Simulation summary

## sapphire (aluminium oxide), gold substitutional on aluminum (Au_Al), charge +1, spin 1/2, about C1 symmetry, nucleus: O with 3 Al at 1.86 to 2.00 Å and 1 Au at 1.97 Å, 1.97 Å from the atom with the most spin
r2SCAN on HSE06 geometries results
remark: in a test radical the isotropic part was over 25% off the all-electron value
isotropic ¹⁷O hyperfine coupling a: -12.5 MHz
axial ¹⁷O hyperfine coupling b (A∥ = a + 2b): -4.90 MHz

## HfO2 (hafnium dioxide) (Pca21), zirconium–oxygen complex (Zr_Hf–O_i), charge -1, spin 1/2, about C1 symmetry, nucleus: O with 3 Hf at 2.03 to 2.18 Å, 2.37 Å from the atom with the most spin
PBEsol on HSE06 geometries results
remark: this charge is never the stable one; the electron may be partly the host's own
isotropic ¹⁷O hyperfine coupling a: -3.02 MHz
axial ¹⁷O hyperfine coupling b (A∥ = a + 2b): -3.80 MHz
quadrupole coupling eQVzz/h of ¹⁷O: 0.94 MHz
net spin on the atom (in its Voronoi cell): 0.022 electrons

## baddeleyite (zirconium oxide), tungsten substitutional on zirconium (W_Zr), charge +1, spin 1/2, about C1 symmetry, nucleus: O with 1 W at 2.02 Å and 2 Zr at 2.10 Å, 2.02 Å from the atom with the most spin
HSE06 results
isotropic ¹⁷O hyperfine coupling a: 1.37 MHz
axial ¹⁷O hyperfine coupling b (A∥ = a + 2b): -3.44 MHz
quadrupole coupling eQVzz/h of ¹⁷O: -2.54 MHz
field-gradient asymmetry η: 0.64
net spin on the atom (in its Voronoi cell): 0.022 electrons
net p spin on the atom (in its PAW sphere): 0.002 electrons